First-principles data

formula, symmetry, system, method, remark, result
Ba3SeTe2, "Immm, No. 71", -, r2SCAN, -, volume 41.6 Å³ per atom
BrGaI2, "C2/m, No. 12", at 3 GPa, rVV10, -, lowest optical phonon at the zone centre (negative if imaginary) 27.34 cm⁻¹
Br2Cl4InSr2Tl, "P1, No. 1", -, r2SCAN, -, mean distance from Cl to its 4 nearest neighbours 3.072 Å
PbSe5Sn4, "I4/m, No. 87", at 8 GPa, PBEsol, -, change in volume -10.73 %
BrCa2LiO2, "R-3m, No. 166", -, r2SCAN, -, lowest optical phonon at the zone centre (negative if imaginary) 72.33 cm⁻¹; mean electronic relative permittivity 3.150; long-wavelength refractive index (mean over directions) 1.775; birefringence (extraordinary less ordinary index) -0.099
CSi2Sn5, "P3m1, No. 156", -, LAK, -, formation energy 0.47 eV per atom
GaGeAs, R-3m, -, PBEsol, -, elastic constant C44 36.19 GPa; Poisson's ratio (Hill average) 0.234; Vickers hardness (empirical estimate) 6.441 GPa; longitudinal speed of sound in a polycrystal 4.836 km/s; transverse speed of sound in a polycrystal 2.849 km/s; elastic Debye temperature 331.1 K
AgAlSSe, "I2_12_12_1, No. 24", -, LDA, doubtful, hole mass (harmonic mean over directions) 0.506 m_e
GeMgPb3Te5, "R3m, No. 160", -, r2SCAN, -, formation energy -0.48 eV per atom
CoCu2NPd, "P4/mmm, No. 123", -1.5% isotropic strain within the (001) plane, PBEsol, -, volume 10.7 Å³ per atom
CrF6Fe, "R-3, No. 148", -, HISS, not the ground state, bulk modulus 24 GPa
NbC, Pm-3m, -, rMS-RPBEl, -, density of states within about 0.2 eV of the Fermi level 1.012 states/eV per atom